First-principles data

[r2SCAN meta-GGA] Ra2LuIrO6 (Fm-3m): optical absorption per unit volume of a small spherical particle in water between 400 and 700 nm = 11 μm²/μm³, optical absorption per unit volume of a small spherical particle in water between 700 and 1350 nm = 0.73 μm²/μm³
[r2SCAN+rVV10] C14H13BrN2PdS (P-1, No. 2): average Bader volume per N atom = 11.8 Å3, average Bader volume per H atom = 6.8 Å3, average Bader volume per Pd atom = 21.2 Å3, average Bader volume per C atom = 10.2 Å3, average Bader volume per S atom = 20.5 Å3, average Bader volume per Br atom = 38.5 Å3